With ωB97M-V/SMD//B3LYP-D4, we obtain for oxidation of the Si-Si bond of Si(SiH3)2F-SiH3 (Si cluster model) by peracetic acid(aq) with HF(aq) (stepwise oxidation mechanism, with 3 additional explicit waters, etchant as a preformed complex at 1 M) (remark: this method missed its lab check) an E_elec(RC) rel. to isolated reactants of -33.9 kJ/mol, an electronic energy of the first transition state (Si–O bond formation with hydrogen transfer) with respect to the isolated reactants of -12.4 kJ/mol, an electronic energy of the intermediate adduct with respect to the isolated reactants of -17.1 kJ/mol, an electronic energy of the second transition state relative to the separated reactants (Si-O forms, Si-Si breaks, O-O breaks and 3 H transfers) of 29.3 kJ/mol and an E_el(product complex) − E_el(separated reactants) of -567.1 kJ/mol.
Calculations on the aqueous cleavage of the Si-B bond of SiF3-BH3⁻ (a cluster model of boron-doped silicon) by water (3 additional explicit water molecules, pure water, associative mechanism) with ωB97M-V/SMD//B3LYP-D4 (remark: this method missed its lab check) yield an E_elec(RC) rel. to isolated reactants of -19.8 kJ/mol, an E_el(TS1) − E_el(separated reactants) for Si–O bond formation with 2 H transfers of 71.5 kJ/mol, an electronic energy of INT1 (adduct) relative to the isolated reactants of 43.7 kJ/mol, an electronic energy change from the isolated reactants to transition state 2 (hydrogen transfer) of 90.4 kJ/mol, an electronic energy ΔE of intermediate 2 (adduct) referenced to the free reactants of -51.6 kJ/mol and an E_elec(TS3, Si–B cleavage) − ΣE_elec(isolated reactants) of -26.3 kJ/mol.
Calculations on aqueous-phase Si–N bond breaking by H3PO4 in silicon nitride modeled by the Si(OH)3-NHSiH3 cluster (no additional explicit waters, 1 M etchant, associative pathway) with ωB97M-V/SMD//B3LYP-D4 (remark: this method missed its lab check) yield an E_elec(RC) rel. to isolated reactants of -42.2 kJ/mol, an electronic energy change from the separated reactants to the first transition state (forming the Si-O bond) of -29.6 kJ/mol, an electronic energy of the intermediate adduct with respect to the isolated reactants of -75.2 kJ/mol, an electronic energy change from the isolated reactants to transition state 2 (Si-N bond dissociation) of -45.0 kJ/mol and an E_el(product complex) − E_el(separated reactants) of -103.7 kJ/mol.
With ωB97M-V/SMD//B3LYP-D4, we obtain for the aqueous cleavage of the Ge-Ge bond of GeH(GeH3)2-GeH3 (a cluster model of germanium) by HF2⁻ with NH4⁺ (3 further explicit waters, etchant at 1 mol/L, its parts already together, direct path with no adduct) (remark: this method missed its lab check) an E_elec(RC) rel. to isolated reactants of -31.7 kJ/mol, an electronic energy ΔE of the intermediate (scissile bond broken, incoming group attached to the center) with respect to the free reactants of 101.2 kJ/mol and an E_el(product complex) − E_el(separated reactants) of -9.9 kJ/mol.
With ωB97M-V/SMD//B3LYP-D4, we obtain for the aqueous cleavage of the Si-O bond of Si(C(CH3)3)(OH)2-OSiH3 (a cluster model of a low-k film or a silane's monolayer) by water (helped by H3PO4) (3 further explicit waters, etchant at 1 mol/L, associative path) (remark: this method missed its lab check) an E_elec(RC) rel. to isolated reactants of -45.4 kJ/mol, an E_el(TS1) − E_el(separated reactants) for Si–O bond formation with 2 H transfers of 35.9 kJ/mol, an electronic energy of the intermediate adduct with respect to the isolated reactants of 36.2 kJ/mol and an E_el(product complex) − E_el(separated reactants) of -31.5 kJ/mol.
Calculations on the aqueous-phase Si–N bond cleavage of Si(SiH3)3–NHSiH3 (Si-rich nitride cluster) by HF2⁻ ion (3 additional explicit H₂O, etchant at 1 mol L⁻¹, associative reaction path) with ωB97M-V/SMD//B3LYP-D4 (remark: this method missed its lab check) yield an E_elec(RC) rel. to isolated reactants of -30.4 kJ/mol, an electronic energy of the first transition state (Si–F bond formation with hydrogen transfer) with respect to the isolated reactants of -13.1 kJ/mol, an electronic energy of the intermediate adduct with respect to the isolated reactants of -60.4 kJ/mol and an E_el(product complex) − E_el(separated reactants) of -86.5 kJ/mol.
With ωB97M-V/SMD//B3LYP-D4, we obtain for the aqueous cleavage of the Hf-O bond of Hf(OSiH3)2(OH)-OSiH3 (a cluster model of a silicate of Hf) by acid hydrolysis with H3O⁺ (3 further explicit waters, etchant at 1 mol/L, hydrolysis) (remark: this method missed its lab check; includes the metal's uptake of water; the metal may hold too few waters; forms with a further bridge, which can be much lower, were left out) an E_elec(RC) rel. to isolated reactants of -150.7 kJ/mol, a transition-state electronic energy for Hf–O bond cleavage relative to separated reactants of -95.8 kJ/mol and an E_el(product complex) − E_el(separated reactants) of -115.7 kJ/mol.
Calculations on the aqueous cleavage of the Ge-Si bond of Ge(SiH3)2(OH)-SiH3 (a cluster model of SiGe) by F⁻ with NH4⁺ (3 further explicit waters, etchant at 1 mol/L, its parts already together, direct path with no adduct) with ωB97M-V/SMD//B3LYP-D4 (remark: this method missed its lab check) yield an E_elec(RC) rel. to isolated reactants of -37.4 kJ/mol, an electronic energy ΔE of the intermediate (scissile bond broken, incoming group attached to the center) with respect to the free reactants of 79.5 kJ/mol, an electronic energy change from the isolated reactants to transition state 2 (hydrogen transfer) of 94.3 kJ/mol and an E_el(product complex) − E_el(separated reactants) of -34.7 kJ/mol.
With ωB97M-V/SMD//B3LYP-D4, we obtain for Si-H bond scission in SiH(NH2)2-H by HF2⁻ in aqueous solution, as a model of hydrogen-rich nitride or polysilazane (3 additional explicit H₂O, etchant at 1 mol L⁻¹, associative reaction path) (remark: this method missed its lab check) an E_elec(RC) rel. to isolated reactants of -38.9 kJ/mol, an electronic energy change from the separated reactants to the first transition state (forming the Si-F bond) of -30.2 kJ/mol, an electronic energy of INT1 (adduct) relative to the isolated reactants of -102.8 kJ/mol, an electronic energy of the second transition state relative to the separated reactants (Si-O forms and 2 H transfers) of -27.5 kJ/mol, an electronic energy ΔE of intermediate 2 (adduct) referenced to the free reactants of -125.5 kJ/mol and an E_elec(TS3, Si–H cleavage) − ΣE_elec(isolated reactants) of -31.6 kJ/mol.
With ωB97M-V/SMD//B3LYP-D4, we obtain for the HF-assisted oxidation by H2O2 in water of the Si-Ge bond in a Si(GeH3)2(OH)-GeH3 cluster representing SiGe (stepwise oxidation mechanism, with 3 additional explicit waters, etchant as a preformed complex at 1 M) (remark: this method missed its lab check) an E_elec(RC) rel. to isolated reactants of -34.7 kJ/mol, an E_el(TS1) − E_el(separated reactants) for Si–O bond formation with 2 H transfers of 40.7 kJ/mol, an electronic energy of the intermediate adduct with respect to the isolated reactants of -6.0 kJ/mol and an E_el(product complex) − E_el(separated reactants) of -494.0 kJ/mol.